Computed values

YBiO₃ (0001) surface in No. 148; r2SCAN+D4; ionisation energy: 4.71 eV
orthorhombic strontium zirconate (101) surface in No. 62; r2SCAN+rVV10; ionisation energy: 6.38 eV
Ba₃MgS₃Cl₂ (100) surface in No. 62; r2SCAN+rVV10; ionisation energy: 5.57 eV
Li2BaO2 in I4/mcm, (103) surface; r2SCAN; ionisation energy: 3.40 eV
ScBe₃AlC₃ (112̄0) surface in No. 160; r2SCAN; ionisation energy: 4.24 eV
r-BS in R-3m, (0001) surface; r2SCAN; ionisation energy: 5.78 eV
Y₂CdSe₄ (010) surface in No. 13; r2SCAN+rVV10; ionisation energy: 6.35 eV
WSiO₅ (001) surface in No. 85; r2SCAN+rVV10; ionisation energy: 8.89 eV
HgCd2Cl6 in R-3m, (0001) surface; r2SCAN+rVV10; ionisation energy: 7.89 eV
InAlS3 in Pnma, (100) surface; r2SCAN+rVV10; ionisation energy: 7.09 eV
TaReO₆ (010) surface in No. 8; r2SCAN+rVV10; ionisation energy: 7.73 eV
La2CdSe4 in P2/c, (010) surface; r2SCAN+rVV10; ionisation energy: 6.59 eV
Ba₄Bi₃ (100) surface in No. 220; PBE; ionisation energy: 2.54 eV
LiTlO₂ (101̄4) surface in No. 166; r2SCAN+rVV10; ionisation energy: 5.68 eV
Ca₂LaSiN (110) surface in No. 123; r2SCAN+rVV10; ionisation energy: 2.00 eV
Ba₃Al₂Si₂H₄ (0001) surface in No. 166; r2SCAN+rVV10; ionisation energy: 3.71 eV
YBiO₄ (121̄) surface in No. 15; r2SCAN+rVV10; ionisation energy: 6.17 eV
sulvanite-type copper tantalum telluride (100) surface; r2SCAN+D4; ionisation energy: 4.51 eV
niobium oxyphosphate (NbO(PO₄)) in No. 85, (001) face; r2SCAN+rVV10; ionisation energy: 9.19 eV
GeOF₂ (010) surface in No. 63; r2SCAN+rVV10; ionisation energy: 10.67 eV
NaCa₄HO₄ (310) surface in No. 87; r2SCAN+rVV10; ionisation energy: 4.31 eV
sodium stannite (Na₂SnO₂) in No. 12, (001) face; vdW-DF-cx; ionisation energy: 4.60 eV
Ba2CuO2I in C2/m, (001) surface; r2SCAN+rVV10; ionisation energy: 4.66 eV
rhodium(III) oxide (Rh₂O₃) in No. 60, (100) face; r2SCAN; ionisation energy: 4.82 eV